Simulation summary

EuTiN2 (europium titanium nitride) [R-3m, No. 166] by DFT (r2SCAN) → B_0 192 GPa
CaIn4I4Br2 [P4/mnc, No. 128] by r2SCAN+rVV10 → B_0 18 GPa
Ge2ON2 [Cmc2_1, No. 36] by DFT (r2SCAN) → B_0 85 GPa
CaPdGa [Pnma] by DFT (r2SCAN) → B_0 74 GPa